Simulation summary

ScSb3Se4Te2 (space group Cm) by HSE06+D3(BJ) -> calculated energy band gap 0.91 eV
CoPtSi2 (space group Pmc21) by BEEF-vdW -> calculated energy band gap 0.00 eV
trigonal InAl3P2Sb2 (space group P3m1) by DFT-HSE06 -> calculated energy band gap 0.97 eV
LiCNS (space group R3m) by rev-vdW-DF2 -> calculated energy band gap 4.21 eV